DFT results

* PbSb2Te4, two-dimensional crystal, double layer, interlayer rotation 180°, Te at the Sb top site: DFT (PBE) calculated bandgap 0.46 eV
* FeCoPdNi [Pmmm]: DFT (LDA) calculated bandgap 0.00 eV
* Bi3N4, two-dimensional crystal, double layer, interlayer rotation 180°, N at the Bi top site: PBE+D3(BJ) calculated bandgap 0.00 eV
* InGaSTe, two-dimensional crystal, parallel bilayer, S-on-Ga stacking: PBE+D3(BJ) calculated bandgap 1.00 eV
* MoSTe, sheet: r²SCAN+rVV10 calculated bandgap 1.13 eV
* ZrSSe, sheet, two layers, turned 180°, S over Zr: DFT (PBE) calculated bandgap 0.52 eV
* SnPbSi2CGe3 [No. 6], SL with (m, n) = (2, 2): DFT (PBE) calculated bandgap 0.00 eV
* InGaAl2P4 [No. 6], SL with (m, n) = (1, 1): HSE06@PBE calculated bandgap 2.06 eV
* CoBr2, two-dimensional crystal: LDA+U calculated bandgap 1.85 eV
* GaAlAsP [No. 6], SL with (m, n) = (1, 1): GW (G0W0@PBE) calculated bandgap 1.95 eV
* ZrSeTe, sheet, two layers, turned 180°, Te over a hollow: DFT (LDA) (remark: doubtful: the smearing may have much effect on the result) calculated bandgap 0.16 eV
* GeSb2S4, two-dimensional crystal, two monolayers stacked with a 180° twist, sulfur above sulfur: hybrid DFT (HSE06) calculated bandgap 0.00 eV